- α-quartz silica, sulfur replacing oxygen complexed with zirconium replacing silicon, net spin 1 μB at charge -1 and 0 μB at charge -2: r2SCAN meta-GGA (remark: it has rearranged away from the named sites; one vibration describes it poorly; from an extrapolated curve; such values missed their lab check) S (q = -2, from the q = -1 geometry) 75
- gallium nitride, oxygen replacing nitrogen complexed with sulfur replacing nitrogen, net spin 1 μB at charge +1 and 0 μB at charge 0: HSE06 hybrid DFT (remark: one charge is never the lowest (negative U); the pair isn't bound at some charges; one vibration describes it poorly; such values missed their lab check) S (q = +1, from the q = 0 geometry) 44, effective mode energy in charge state +1, one-dimensional +1/0 configuration coordinate 27 meV, effective mode energy in charge state 0, one-dimensional +1/0 configuration coordinate 28 meV, emission FWHM at 0 K for hole capture in charge state 0 0.45 eV
- monoclinic hafnium oxide, carbon replacing oxygen complexed with a vacancy on the oxygen sublattice, on the O site with 4 Hf neighbours at a mean 2.20 Å and the O site with 3 Hf neighbours at a mean 2.08 Å, net spin 0 μB at charge +2 and 1 μB at charge +1, in a metastable form at charge +1: HSE06 hybrid DFT (remark: it has rearranged away from the named sites; one charge is never the lowest (negative U); one vibration describes it poorly; such values missed their lab check) S (q = +2, from the q = +1 geometry) 60, effective mode energy in charge state +2, one-dimensional +2/+1 configuration coordinate 19 meV, S (q = +1, from the q = +2 geometry) 37, effective mode energy in charge state +1, one-dimensional +2/+1 configuration coordinate 25 meV
- germanium, aluminum on a lattice site complexed with sulfur on a lattice site, net spin 1 μB at charge 0 and 0 μB at charge -1: HISS (remark: it has rearranged away from the named sites; one vibration describes it poorly; such values missed their lab check) S (q = 0, from the q = -1 geometry) 46, effective mode energy in charge state 0, one-dimensional 0/-1 configuration coordinate 14 meV, S (q = -1, from the q = 0 geometry) 24, effective mode energy in charge state -1, one-dimensional 0/-1 configuration coordinate 13 meV